Simulation summary

We ran PET-OMAD-S (machine-learned potential) on ordered Ga0.5Al0.5N (space group P3m1) and found that its mean lattice thermal conductivity at 300 K is 165.5 W/(m K), its lattice thermal conductivity across the c axis at 300 K is 185.1 W/(m K), its lattice thermal conductivity along the c axis at 300 K is 126.2 W/(m K) and its mean lattice thermal conductivity at 300 K with a single isotope of each element is 177.7 W/(m K).
When ordered Mg0.5Cd0.5Te (space group P3m1) is calculated with DFT-PBEsol, the elastic constant C33 is 62.84 GPa, the elastic constant C44 is 10.49 GPa, the Poisson's ratio (Hill average) is 0.357, the longitudinal speed of sound in a polycrystal is 3.386 km/s, the transverse speed of sound in a polycrystal is 1.599 km/s and the elastic Debye temperature is 165.6 K.
When A15 W3Si is calculated with PET-OMAD-S (machine-learned potential), the bulk modulus is 270 GPa.
When half-Heusler lithium zinc arsenide (space group F-43m) ((001)-plane biaxial strain: -3%) is calculated with GW (G0W0 from PBEsol), the calculated band gap is 1.2 eV. Experiment gives unstrained LiZnAs (F-43m) a band gap of 1.5 eV (direct).
We ran DFT-PBEsol on W2Ta (space group P-3m1) and found that its density is 18.74 g/cm³, its mean distance to the nearest neighbour is 2.753 Å, its lattice constant a is 4.506 Å, its lattice constant c is 2.765 Å and its mean distance from the Ta site to its 8 nearest neighbours is 2.766 Å.
We ran DFT-r2SCAN on In2AlAs2Sb (space group I-4m2) and found that its mean electron effective mass is 0.04 electron masses.
We ran DFT-PBEsol on HfPtSi (space group Pnma) and found that its shear modulus (Hill average) is 111.4 GPa, its Young's modulus (Hill average) is 283.9 GPa, its Poisson's ratio (Hill average) is 0.274, its longitudinal speed of sound in a polycrystal is 5.037 km/s, its transverse speed of sound in a polycrystal is 2.809 km/s and its elastic Debye temperature is 371.5 K.
When Al2GaN3 (space group I4/mmm) (on the lattice of Sc2GaN3) is calculated with DFT-r2SCAN (remark: doubtful), the mean electron effective mass is 0.38 electron masses.
When hcp elemental sodium is calculated with PET-OMAD-S (machine-learned potential), the elastic Debye temperature is 163.3 K. Experiment gives Na (P63/mmc) a Debye temperature of 159 K (hcp, calorimetric).
When AlBAs2 (space group P-4m2) (+1% uniaxial strain along [100]) is calculated with DFT-PBEsol, the longitudinal speed of sound in a polycrystal is 6.396 km/s, the transverse speed of sound in a polycrystal is 3.786 km/s and the elastic Debye temperature is 475.1 K.
We ran HSE06@PBE on rock-salt KBr (space group Fm-3m) and found that its calculated band gap is 5.6 eV. When KBr (Fm-3m) is measured, the band gap is 7.5 eV (NaCl structure, approximate value).
We ran PET-OMAD-S (machine-learned potential) on TiTaGe2 (space group R-3m) and found that its bulk modulus is 132 GPa.
We ran DFT-PBEsol on CsAu3S2 (space group P-3m1) (remark: without LO-TO splitting) and found that its highest zone-center phonon frequency is 341 cm⁻¹.
When Sc2AlN3 (space group I4/mmm) is calculated with PET-OMAD-S (machine-learned potential) (remark: without LO-TO splitting), the highest zone-center phonon frequency is 727 cm⁻¹.
We ran optB88-vdW on ordered Na0.5Li0.5Cl (space group P4/mmm) and found that its calculated band gap is 5.6 eV.
When ordered AlAs0.5P0.5 (space group R-3m) is calculated with PET-OMAD-S (machine-learned potential), the elastic constant C44 is 62.15 GPa, the Poisson's ratio (Hill average) is 0.297, the longitudinal speed of sound in a polycrystal is 6.191 km/s, the transverse speed of sound in a polycrystal is 3.324 km/s and the elastic Debye temperature is 430.2 K.